- AsGeNb [P4/nmm]: GGA-PBEsol formation energy from the elements -0.53 eV per atom
- neodymium cobalt hydride (NdCoH₆) [R-3m]: r²SCAN+rVV10 formation energy from the elements -0.44 eV per atom
- Ga2TeS2 [I41md]: r²SCAN formation energy from the elements -0.70 eV per atom
- iron hafnium nitride (FeHf₁₅N₈) [Imm2]: r²SCAN formation energy from the elements -1.24 eV per atom
- gadolinium indium silicide (Gd₃InSi) [I4/mcm]: r²SCAN formation energy from the elements -0.64 eV per atom
- hexagonal Ge₂Sb₂Te₅: r²SCAN+rVV10 formation energy from the elements -0.09 eV per atom; vs measured: formation enthalpy -96.16 kJ/mol (layered tetradymite-like, 298 K, silver-saturated, extrapolated from 455-505 K, EMF of galvanic cells)
- PtGaSn [P4/nmm]: r²SCAN+rVV10 formation energy from the elements -0.52 eV per atom
- holmium cobalt silicide (Ho₃CoSi₂) [Pnma]: r²SCAN formation energy from the elements -0.70 eV per atom
- V₅Sn intermetallic [Cmmm]: r²SCAN formation energy from the elements -0.06 eV per atom
- magnesium indium ruthenium oxide (MgIn₃Ru₄O₁₆) [P2]: r²SCAN formation energy from the elements -1.43 eV per atom
- ordered Hf₀.₅Ti₀.₅Ru [Fm-3m]: r²SCAN formation energy from the elements -0.82 eV per atom
- Al₄O₈Si [C2/m]: GGA-PBEsol formation energy from the elements -2.99 eV per atom
- terbium aluminum telluride (Tb₂AlTe) [Cmcm]: r²SCAN formation energy from the elements -1.07 eV per atom
- gadolinium vanadium oxide (Gd₃VO₆) [Cmc2₁]: r²SCAN formation energy from the elements -3.42 eV per atom
- FePt₈ intermetallic [I4/mmm]: r²SCAN formation energy from the elements -0.17 eV per atom
- CrO₆SrTe [C2]: r²SCAN+U formation energy from the elements -2.09 eV per atom